DFT results

Formula; Symmetry; Case; Theory; Remark; Result
Sn3RhLa; I4mm; -; optPBE-vdW; -; density of states within about 0.2 eV of the Fermi level 0.382 states/eV per atom
ZnAuCaSr(010); Amm2; slab thickness = 6.5 Å; r2SCAN; -; density of states within about 0.2 eV of the Fermi level 0.739 states/eV per atom
Ta5VMo4; P4/mmm; -; PBEsol; -; "density of states within about 0.2 eV of the Fermi level 0.863 states/eV per atom; shear modulus (Hill average) 79.81 GPa; Young's modulus (Hill average) 215.2 GPa; elastic constant C11 388.7 GPa; elastic constant C12 145.0 GPa; elastic constant C13 170.5 GPa"
ZrZn2Ge2(110); Cmcm; slab thickness = 11.2 Å; SG4; -; density of states within about 0.2 eV of the Fermi level 0.391 states/eV per atom
Ti2RuRh; Fm-3m; (110) surface, 6.5 Å film; vdW-DF3-opt1; doubtful; density of states within about 0.2 eV of the Fermi level 0.744 states/eV per atom
Ni2Ti6N(100); C2/m; slab thickness = 15.1 Å; LDA; -; density of states within about 0.2 eV of the Fermi level 1.127 states/eV per atom
RhSb; -; (001) slab, around 10 angstroms thick, outermost antimony swapped out for arsenic; r2SCAN; doubtful; density of states within about 0.2 eV of the Fermi level 0.449 states/eV per atom
Pt8Co; I4/mmm; -; HSE06; -; "density of states within about 0.2 eV of the Fermi level 0.604 states/eV per atom; spin polarisation near the Fermi level 1.90 %; largest spin moment on one atom 2.501 μB"
In3Hf2Mg; P4/mmm; -; r2SCAN; -; density of states within about 0.2 eV of the Fermi level 0.415 states/eV per atom
Pd2NbZr3(110); P4/mmm; slab thickness = 9.5 Å; LDA; -; density of states within about 0.2 eV of the Fermi level 1.389 states/eV per atom
AuCaSr2(010); Pnma; slab thickness = 15.5 Å; PBEsol; -; density of states within about 0.2 eV of the Fermi level 0.916 states/eV per atom
W3Ta5(110); P4/mmm; slab thickness = 9.1 Å; r2SCAN; -; density of states within about 0.2 eV of the Fermi level 0.882 states/eV per atom